compound	system	method	remark	result
O vacancy decorated with 2 F atoms near the amorphous HfO$_2$/amorphous InGa$_3$Zn$_2$O$_8$ interface	2.0 Å into the amorphous HfO2 from interface 1	TASK	one site in one model; the glass itself may hold the carrier; includes a wider rearrangement of the stack; the same calculation in HSE06 missed its lab check	(+2/0) charge transition level above the a-InGa$_3$Zn$_2$O$_8$ VBM 0.61 eV
oxygen vacancy (V_O) close to the interface between amorphous Al$_2$O$_3$ and amorphous InGa$_3$Zn$_2$O$_8$	3.0 Å into the amorphous Al2O3 from interface 1, at a site bonded to 3 Al	DFT-r2SCAN	one site in one model; one charge is only metastable; a nearby site is lower; a lower state of another sort isn't counted; a lower structure may be missing; the same calculation in HSE06 missed its lab check	(+2/+1) charge transition level above the a-InGa$_3$Zn$_2$O$_8$ VBM 2.15 eV; (+2/0) charge transition level above the a-InGa$_3$Zn$_2$O$_8$ VBM 2.02 eV